{"compound": "Hf3ZrN4", "space_group": "P4/mmm", "method": "PET-OMAD-S (machine-learned potential)", "shear modulus (Hill average) [GPa]": 151.8, "Young's modulus (Hill average) [GPa]": 381.4, "elastic constant C11 [GPa]": 451.8, "elastic constant C12 [GPa]": 226.8, "elastic constant C13 [GPa]": 104.6, "elastic constant C33 [GPa]": 577.0}